Computed values

With mBEEF, we obtain for a Zn2Ag2TeO6(010) slab [C2/m, No. 12] (9.2 Å thick) (remark: doubtful: it includes the strain energy of another functional's geometry) a surface energy γ of 0.54 J m⁻². With DFT-r2SCAN, we obtain for the (010) surface of V3C [Pnma] (6.5 Å film) a surface energy γ of 3.13 J m⁻². Calculations on a RuNbP(001) slab [Pnma, No. 62] (3.6 Å thick) with r2SCAN+D3(BJ)-ATM yield a surface energy γ of 2.77 J m⁻². With DFT-HSE06, we obtain for the (10-10) surface of Sr3RhIn3Sn2 [P-62m] (6.7 Å film) (remark: doubtful: it includes the strain energy of another functional's geometry) a surface energy γ of 0.76 J m⁻².